Computed values

[HSE06] Pb12S10TeSe [No. 12]: enthalpy of mixing ΔH_mix from the C2/m end members Pb6S5Te and Pb6S5Se = 0.587 meV per atom